MACE-MPA-0 (machine-learned potential) gives CoMnO₃ (space group R3) (on the lattice of CoNbO3) a frequency of the lowest Γ-point optical mode (negative values denote imaginary frequencies) of 116.3 cm⁻¹. N12 predicts that HfPdZn₂ (space group P4/mmm) has a frequency of the lowest Γ-point optical mode (negative values denote imaginary frequencies) of 83.90 cm⁻¹. SevenNet-l3i5 (machine-learned potential) predicts that Ca₄Ta₂O₉ (space group P6₃/m) has a frequency of the lowest Γ-point optical mode (negative values denote imaginary frequencies) of -69.61 cm⁻¹. optPBE-vdW predicts that ordered In₀.₂₅Ga₀.₇₅P₀.₇₅Sb₀.₂₅ (space group P3m1) has a frequency of the lowest Γ-point optical mode (negative values denote imaginary frequencies) of 39.22 cm⁻¹.